Calculated properties

## LiCo<sub>2</sub>P<sub>3</sub>O<sub>10</sub> [P2<sub>1</sub>/m]
r2SCAN+U and HSE06 results
highest polar longitudinal frequency: 1267 cm-1

## ScInS<sub>3</sub> [Cmc2<sub>1</sub>]
r2SCAN and r2SCAN+rVV10 results
highest polar longitudinal frequency: 406 cm-1

## quadruple perovskite DyCu3Fe4O12 [Im-3]
r2SCAN+U and PBEsol+U results
highest polar longitudinal frequency: 612 cm-1

## Ca5In2Sb6 [Pbam]
r2SCAN and r2SCAN+rVV10 results
highest polar longitudinal frequency: 223 cm-1

## RbH<sub>2</sub>PO<sub>4</sub>·H<sub>2</sub>O [P2<sub>1</sub>/c]
r2SCAN results
highest polar longitudinal frequency: 3704 cm-1

## Ba4Sb2O [I4mm]
r2SCAN and r2SCAN+rVV10 results
highest polar longitudinal frequency: 260 cm-1

## YAg(SO<sub>4</sub>)<sub>2</sub> [P2<sub>1</sub>/m]
r2SCAN results
highest polar longitudinal frequency: 1280 cm-1

## Ca2ZnSi2O7 [P-421m]
r2SCAN results
highest polar longitudinal frequency: 1091 cm-1